First-principles data

amorphous Al2O3 with 7.2 F per nm², reaction Hf(NEtMe)4 → Hf(NEtMe)3* + NEtMe* (Hf(NEtMe)4 = tetrakis(ethylmethylamido)hafnium), 2.22 nm² cell by rev-vdW-DF2//r2SCAN+rVV10 (remark: r2SCAN+rVV10 missed its lab check on barriers; includes a rearrangement of the surface; one patch of a glass that a learned potential made; the slab has a lower form) => activation barrier (from the adsorbed state) 0.84 eV